formula	case	method	remark	result
breaking of the Sn-O bond in a cluster model of SnO<sub>2</sub>, Sn(OH)F<sub>2</sub>-OSn(OH)<sub>3</sub>, on reaction with HCl in the aqueous phase	1 M pre-complexed etchant, +3 explicit H2O, new metal-ligand bond forms first	ωB97M-V/C-PCM//B3LYP-D4	this method missed its lab check; the change with temperature is unreliable; the metal has fewer neighbors than in many solids, so may react far more easily than its film; the metal may hold too few waters; ωB97M-V's barriers on metals are below measured ones; forms with a further bridge, which can be much lower, were left out	log10 of the per-bond transition state theory rate in s⁻¹ at 80 °C with 1 M preformed etchant complex 3.5
otherwise bare NiSi(010) slab (Pnma, with b the smallest lattice parameter) carrying 10.6 O adatoms per nm²	1.13 nm^2 surface supercell	r2SCAN+rVV10	a rebuilt layer, which a real surface needn't reach; the starting surface has a lower form	initial mean Bader charge of surface Si later bonded to 3 added O 0.29 e; mean atoms-in-molecules (AIM) Bader charge after the modification for surface Si having 3 added O in its coordination shell 2.65 e; initial mean bond distance to back-bonded Ni neighbors, intact bonds, for surface Si that takes up 3 added O 2.412 Å; avg. Si-Ni back bond length, modified surface, intact bonds, surface Si with 3 added O 2.544 Å